Computed values

Calculations on chd adsorbed on Ru(0001) precovered with 1.3 dmpd per nm² (1.59 nm² cell, chd: 1,3-cyclohexadiene, dmpd: 2,4-dimethylpentadienyl) with RPBE//rev-vdW-DF2 (remark: the same calculation in rev-vdW-DF2 missed its lab check on clean surfaces; the clean surface's cell may differ in width) yield a ΔE_ads relative to the clean surface (positive = weaker adsorption) of 0.44 eV.
Calculations on an O atom (bonded to 3 In and 1 Zn; 2.61 Å from the defect) at an O vacancy with one H 2.5 Å away (charge -1; as H on metal; the missing O was bonded to 2 In and 2 Zn; the metals nearest to the vacant site are In at 1.6 Å, In at 1.9 Å, In at 2.5 Å, Zn at 2.5 Å and Zn at 2.8 Å) in amorphous oxide with a metal composition of In:Ga:Zn = 5:1:6 with r2SCAN (remark: such values missed their lab check; a learned potential made the glass; it may ionize in a larger cell; metals trap two of the electrons, and in HSE06 such forms are almost never as stable as charge +1; includes a lasting rearrangement of the glass) yield a ¹⁷O quadrupole coupling C_Q (eQV_zz/h) of 2.79 MHz and an asymmetry parameter of the nuclear quadrupole interaction of 0.41.
With RPBE//rev-vdW-DF2, we obtain for the Langmuir–Hinshelwood step Al(N(CH3)2)* + H* -> Al* + HN(CH3)2* over Al-terminated NiAl(100) (remark: this method puts whole depositions too far uphill) a surface reaction energy ΔE, each adsorbate in its own cell of -0.02 eV.
With HSE06 on r2SCAN geometries, we obtain for a Zn atom (bonded to 4 O; 2.20 Å from the defect) at an O vacancy (charge +2; the missing O was bonded to 4 Zn; nearest metals Zn at 2.2 Å, Zn at 2.6 Å, Zn at 2.8 Å, Ga at 3.1 Å and Zn at 3.3 Å) in amorphous gallium zinc oxide with an atomic Ga:Zn ratio of 1:2 (remark: such values missed their lab check; a learned potential made the glass; includes a lasting rearrangement of the glass) a QCC C_Q for Zn-67 of -22.3 MHz.
With DD-PBE0 on HSE06 geometries, we obtain for vanadium at the Si position in 3C-SiC (3C polytype, charge -1, spin 1, about Td symmetry, nucleus: Si with 4 C at 1.88 to 1.89 Å, 4.35 Å from the atom with the most spin, mean of 6 alike) a spin density integrated over the atom's Voronoi cell of 0.000 electrons.
Calculations on the C_O–Mg_Hf center in baddeleyite-type HfO2 (charge 0, spin 1, on the O site with 3 Hf at a mean 2.08 Å, about C1 symmetry) with r2SCAN on HSE06 geometries (remark: such values missed their lab check; the ground state is unsure; not corrected for spin contamination) yield an axial ZFS DSS from the spin-spin interaction alone of 18067 MHz and an absolute value of the rhombic ZFS parameter E (spin-spin part) of 157 MHz.
Calculations on the Ruddlesden–Popper (RP) compound Sr4Hf3O10 ((001) film at -2% biaxial strain, space group P21/c) with r2SCAN+rVV10 (remark: not checked against measurements; the Ruddlesden-Popper cell can't hold tilts that may lower it) yield an ECN of Hf of 6, a maximum displacement of hafnium atoms from their ideal sites of 0.07 Å and a maximum displacement of oxygen atoms from their ideal sites of 0.47 Å.
Calculations on the recoil ejection of AlF from the surface of α-Al2O3(1-102) fluorinated with 8.2 nm⁻² terminal F and 8.2 nm⁻² bridging F (kick along the outward normal to the group AlF as a whole, which has 3 Al-O and 2 Al-F bonds to the surface and whose Al lies 1.57 Å below the highest atom, 1.22 nm² cell at 0 K) with r2SCAN yield a mean Al-O bond length between it and the substrate before the kick of 1.98 Å, a mean Al-F bond length between it and the substrate before the kick of 1.95 Å, a d_Al–F (intragroup, before kick) of 1.63 Å, a net charge of the group from Bader analysis before the impulse of 1.71 e, a Bader effective charge of the struck aluminum atom before momentum transfer of 2.52 e and an average QTAIM charge of the F atoms directly bonded to it before the impulse of -0.90 e.
Calculations on the gas-phase protolysis Ni(CH2CHCH2)2 + CH3C(O)OH → Ni(CH2CHCH2)(CH3C(O)O) + CH3CHCH2 with transition-state theory with Eckart tunneling on ωB97M-V//ωB97X-D3(BJ) (remark: this method missed its lab check on rates) yield a log10 of the fraction of collisions leading to reaction at 100 °C (high-pressure limit) of -11.0, a log10 of the fraction of collisions leading to reaction at 200 °C (high-pressure limit) of -10.0, a log10 of the fraction of collisions leading to reaction at 300 °C (high-pressure limit) of -9.2 and a log10 of the fraction of collisions leading to reaction at 400 °C (high-pressure limit) of -8.7.
With RPBE ΔSCF on r2SCAN+rVV10 geometries, we obtain for a surface Ir atom (bonded to H and 9 Ir, and to C and B of the adsorbate; 0.1 Å above the adsorbate-free surface's top heavy atom; one of 3 alike) beside intact adsorbed BMe3 on pristine Ir(111) (coverage 0.98 per nm²) (remark: its lab check passed, but had no case like this; at best metastable, as a reacted form is lower) an Ir 4f7/2 BE (vs. EF, one-point calibration to experiment) of 60.63 eV and an Ir 4f7/2 chemical shift referenced to the substrate's own Ir 4f7/2 line of -0.18 eV.
Calculations on gaseous NbO(OH) (name: hydroxooxoniobium) with binary-encounter-Bethe (BEB) theory on G0W0 levels//ωB97X-D3(BJ) (remark: not checked against measurements) yield a maximum of the total ionization cross section σ_ion(E) for electron collisions of 9.35 Å² and an E(σ_max) for electron-impact ionization of 78 eV.
Calculations on an ordered monolayer of the amine C8H19N (R-NH2 → RNH2*, R = octyl) on bare RuO2(110) surface (5.1 molecules per nm², 2 per cell) with rev-vdW-DF2 (remark: this kind of calculation missed its lab check; r2SCAN+rVV10's magnetism here may be an artefact; such changes were mostly too negative; without spin, though the layer may be magnetic) yield a coating-induced work function change of -2.83 eV.
With r2SCAN on HSE06 geometries, we obtain for a Sb_Ga center in 3C-GaP (charge -1, spin 1/2, about C3v symmetry, nucleus: Ga with 4 P at 2.35 to 2.37 Å, 3.29 Å from the atom with the most spin, mean of 3 alike) (remark: the isotropic part lacks core polarization; in a test radical the isotropic part was over 25% off the all-electron value) a Fermi contact term for ⁶⁹Ga of -22.5 MHz and a b(⁶⁹Ga) (axial hf term, A∥ = a + 2b) of 1.97 MHz.
Calculations on an O atom (bonded to 3 In; 3.70 Å from the defect) at an O vacancy (charge +2; the missing O was bonded to 2 In and 2 Zn; nearest metals Zn at 2.1 Å, Zn at 2.3 Å, In at 2.4 Å, In at 2.4 Å and Zn at 2.8 Å) in amorphous In-Zn oxide (In:Zn = 1:2) with HSE06 on r2SCAN geometries (remark: such values missed their lab check; a learned potential made the glass; includes a lasting rearrangement of the glass) yield a ¹⁷O quadrupole coupling C_Q (eQV_zz/h) of 4.80 MHz.
With rev-vdW-DF2, we obtain for the elementary step CH3N(C)CHCH(O)N(CH2)CH3* + * → CH3N(C)CHCH(O)N(CH)CH3* + H* on Co(0001) (remark: this method missed its lab check) a forward activation barrier from the adsorbed reactant of 0.71 eV.
Calculations on the band of the Si-O stretch of OH bonded to Si (mixed with the motion of the slab's own bonds; bend of OH bonded to Si; the higher in wavenumber of 2 such; 4 modes per cell) at the reacting site after the step O-H* + MoCl5 → O-MoCl4* + HCl on α-cristobalite SiO2(101) surface with 4.9 single silanol groups per nm² (1.6 nm² cell) with PBEsol (remark: not checked against measurements; the product may have lower forms) yield an out-of-plane IR intensity per cell of 490 km/mol.
Calculations on the Zn_Si–Li_i center in diamond cubic Si in Fd-3m, No. 227 (charge 0, spin 1/2, about C1 symmetry, nucleus: Si with 4 Si at 2.36 to 2.37 Å, 3.82 Å from the atom with the most spin) with DD-PBE0 on HSE06 geometries (remark: probably depends on the cell's size) yield a spin density integrated over the atom's Voronoi cell of 0.029 electrons.
Calculations on an In atom (bonded to 4 O and 1 H; to 5 O without the defect; 1.87 Å from the defect) at interstitial H (charge -1; as H on metal; nearest metals In at 1.8 Å, In at 1.9 Å, In at 2.7 Å, In at 3.0 Å and Zn at 3.2 Å) in amorphous oxide with a metal composition of In:Ga:Zn = 3:2:1 with LAK on r2SCAN geometries (remark: such values missed their lab check, which had only other elements; a learned potential made the glass; usually not the lowest form at this charge) yield a QCC C_Q for In-115 of 299 MHz.
Calculations on S-doped AlN (P63mc, 6.25% of N sites substituted, 3.0×10²¹ cm⁻³) (periodic array of neutral dopants, at the undoped r2SCAN lattice, no spin-orbit coupling) with LAK on r2SCAN geometries (remark: not checked against measurements; other states lie between the host-like edges) yield a calculated Δ(EC − EV) on doping for the host-like band edges of 0.006 eV.
Calculations on the gas-phase protolysis Ta(OH)2Br3 + H2O → Ta(OH)3Br2 + HBr with transition-state theory with Eckart tunneling on PBE0-D3(BJ)//ωB97X-D3(BJ) (remark: the same calculation in ωB97M-V missed its lab check on rates; a lower saddle may exist) yield a base-10 logarithm of the limiting high-pressure rate constant k∞ in cm³ molecule⁻¹ s⁻¹ at 100 °C of -13.4, a base-10 logarithm of the limiting high-pressure rate constant k∞ in cm³ molecule⁻¹ s⁻¹ at 200 °C of -13.6, a base-10 logarithm of the limiting high-pressure rate constant k∞ in cm³ molecule⁻¹ s⁻¹ at 300 °C of -13.7 and a base-10 logarithm of the limiting high-pressure rate constant k∞ in cm³ molecule⁻¹ s⁻¹ at 400 °C of -13.7.
With ωB97M-V/SMD//B3LYP-D4, we obtain for F⁻-induced Si–N bond scission in the SiCN model cluster SiF3-NHSi(CH3)3 in water (3 further explicit waters, etchant at 1 mol/L, associative path) (remark: this method missed its lab check) a relative Gibbs energy of intermediate 3 (adduct, 25 °C, separated reactants = 0) of -48.4 kJ mol⁻¹, a ΔG‡ of TS4 (Si–N bond scission) measured from the separated reactants at 25 °C of -21.5 kJ mol⁻¹ and a G_rel of the product complex (25 °C, reference: infinitely separated reactants) of -42.1 kJ mol⁻¹.
With HSE06 on r2SCAN geometries, we obtain for P-doped In2O3 (Ia-3, 9.5×10²⁰ cm⁻³, 3.12% of In sites substituted) (periodic array of neutral dopants, site beside 6 O, at the undoped r2SCAN lattice, site symmetry 2, no spin-orbit coupling) (remark: not checked against measurements) a shift caused by doping in the lowest of the levels split from the top of the valence band of -0.338 eV, a lowest-sublevel spectral weight of the split valence band edge Ev of 9 %, a ΔE on doping of the 2nd-lowest split VBM level of -0.094 eV, a share of the valence-band-edge spectral weight in the second-lowest split level of 32 %, a doping shift of the third-lowest level of the split valence-band edge of -0.048 eV and a share of spectral weight in the third-lowest sublevel of the split VBM of 21 %.
Calculations on interstitial Rh in zinc-blende GaAs in F-43m (in its lowest form at each charge) with HSE06 yield a (0/-1) charge transition level above the VBM at -1.5% hydrostatic volume change of 1.037 eV, a (0/-1) charge transition level above the VBM at +1.5% hydrostatic volume change of 1.018 eV, a charge transition level ε(0/-1) relative to the VBM at -2% biaxial strain in the (001) plane, most favorable defect orientation of 1.081 eV, a charge transition level ε(0/-1) relative to the VBM at +2% biaxial strain in the (001) plane, most favorable defect orientation of 0.938 eV, a (0/-1) charge transition level above the VBM at -1% strain under uniaxial stress along [110], most favorable defect orientation of 1.012 eV and a (0/-1) charge transition level above the VBM at +1% strain under uniaxial stress along [110], most favorable defect orientation of 1.002 eV.
With r2SCAN+rVV10, we obtain for Ta substituting for W in an isolated 2H-WS2 monolayer biaxially stretched by 2% (remark: such values missed their lab check) a donor level (+/0) above Ev of -0.28 eV, a donor level (+/0) below Ec of 1.75 eV, a Fermi-level position of the +1/0 charge-state transition, with the vacuum level as zero of -6.09 eV, an acceptor level (0/-) above Ev of 0.51 eV, an acceptor level (0/-) below Ec of 0.96 eV and a Fermi-level position of the 0/-1 charge-state transition, with the vacuum level as zero of -5.30 eV.